Simulation summary

* amorphous InGaZnO4, O atom (bonded to 2 In and 2 Ga at 1.91 to 2.24 Å), defect-free, quenched sample 2: DFT-r2SCAN (remark: such values missed their lab check; a learned potential made the glass) quadrupole coupling C_Q of ¹⁷O 2.03 MHz, field-gradient asymmetry η 0.27